| Formula | Space group | Theory | Remark | Result |
|---|---|---|---|---|
| CaSn2Te4 | Cmcm | r2SCAN+rVV10 | metallic, and in good metals electrons carry most of the heat | B/G ratio 1.90; speed of sound (longitudinal) 3.36 km/s; shear sound velocity 1.87 km/s; mean acoustic wave velocity 2.08 km/s; Debye temp. 195 K; minimum lattice thermal conductivity 0.39 W/m-K |
| Y$_2$ZrCo | Pnma, No. 62 | DFT-r2SCAN | - | Zr–Co nearest-neighbor distance 2.42 Å; Y–Co nearest-neighbor distance 2.80 Å |
| Er$_2$CoGa$_8$ | P4/mmm, No. 123 | DFT-r2SCAN | - | abs. cross section per particle volume (small sphere in water, 400–700 nm) 11 μm²/μm³; abs. cross section per particle volume (small sphere in water, 700–1350 nm) 3.9 μm²/μm³ |
| Rh$_2$PdZn$_3$ | P4/mmm, No. 123 | DFT-r2SCAN | - | formation energy -0.52 eV atom⁻¹ |
| alluaudite-type KCu$_4$(AsO$_4$)$_3$ | - | r2SCAN+U | - | formation energy -1.30 eV atom⁻¹ |
| LaRhGeSi | P2$_1$/m, No. 11 | DFT-r2SCAN | - | CIE L* 73; a* value -1; b* (CIELAB color) 1; chroma C* 1 |
| Sc6Sn2O | P-3m1 | DFT-r2SCAN | - | imaginary part of the interband dielectric function at 0.5 eV 44; imaginary part of the interband dielectric function at 0.75 eV 24; imaginary part of the interband dielectric function at 1 eV 16; imaginary part of the interband dielectric function at 1.25 eV 17; imaginary part of the interband dielectric function at 1.5 eV 15; imaginary part of the interband dielectric function at 2 eV 16 |
| Ca$_4$YO(BO$_3$)$_3$ | Cm, No. 8 | r2SCAN+SOC | - | valence-band spin splitting 0.00 meV; conduction-band spin splitting 0.00 meV |
| C$_{16}$H$_{16}$O$_{14}$U | P$\bar{1}$, No. 2 | r2SCAN+rVV10 | - | m$_e$* (DOS) 40 m₀; conduction band effective density of states N$_c$ at 300 K 6.3e+21 per cm³; gap to the next-higher conduction band 0.03 eV; hole effective mass m$_p$* 2.4 m₀; hole density-of-states effective mass 3.2 m₀; effective density of states at the valence band edge at 300 K 1.4e+20 per cm³ |
| LaRuGa | P4/nmm, No. 129 | DFT-r2SCAN | - | abs. cross section per particle volume (small sphere in water, 400–700 nm) 13 μm²/μm³; abs. cross section per particle volume (small sphere in water, 700–1350 nm) 4.6 μm²/μm³ |
| MoGa$_2$ | Cmcm, No. 63 | DFT-r2SCAN | - | free-carrier plasma energy without interband screening 2.39 eV; lowest principal unscreened plasma frequency 2.16 eV; lowest-energy plasmon 17.82 eV; solar-weighted absorptance of an optically thick sample 55 %; daylight transmittance of a 10 nm film 27 %; width of the hyperbolic region 0.00 eV |
| BaPd2Al2 | I4/mmm | DFT-r2SCAN | - | spectral reflectance R(λ) at 450 nm 60 %; spectral reflectance R(λ) at 550 nm 73 %; spectral reflectance R(λ) at 633 nm 75 %; spectral reflectance R(λ) at 650 nm 75 % |